{"compound": "MgZr3N4", "space_group": "I4/mmm, tetragonal", "method": "HSE06", "density of states within about 0.2 eV of the Fermi level [states/eV per atom]": 0.192}
{"compound": "Nb4Ti3Mo2", "space_group": "P-3m1, trigonal", "method": "r2SCAN", "phonon-limited resistivity at 300 K [μΩ cm]": 59}
{"compound": "Li2AgSn", "space_group": "F-43m", "method": "PBEsol", "formation energy [eV/atom]": -0.4}
{"compound": "Cs4Zn2SnSi", "space_group": "Amm2", "method": "MS-B86bl", "mean electron effective mass [m_e]": 0.51}